DFT results

Q: What does r2SCAN give for potassium cadmium tin sulfide (K2CdSnS4) (I-42m)?
A: The formation energy from the elements is -1.05 eV atom⁻¹.

Task: estimate the rVV10 result for a sheet of Hf3Ti2S5Se5 (Cm) (1 layer).
Answer: formation energy from the elements -1.29 eV atom⁻¹

Q: What does PBEsol give for barium strontium calcium oxide (Ba4SrCaO6) (C2/m) (remark: doubtful: two programs disagree under PBEsol)?
A: The formation energy from the elements is -2.69 eV atom⁻¹.

Q: What does LDA give for Rb3O4F (I4/mmm)?
A: The formation energy from the elements is -1.43 eV atom⁻¹.

Task: estimate the PBEsol result for palladium cobalt nickel germanide (Pd4Co3NiGe4) (I-42m).
Answer: formation energy from the elements -0.40 eV atom⁻¹

Q: What does PET-OMAD-S+D3(BJ) (machine-learned potential) give for GeAsSe (C2/m)?
A: The formation energy from the elements is -0.09 eV atom⁻¹.

Task: estimate the OFR2 result for Sr4PBr5 (C2/m) (remark: doubtful: it includes the strain energy of another functional's geometry).
Answer: formation energy from the elements -2.14 eV atom⁻¹

Q: What does PBEsol+D3(BJ) give for C14N2H6SeS (P1) (remark: doubtful: it includes the strain energy of another functional's geometry)?
A: The formation energy from the elements is 0.09 eV atom⁻¹.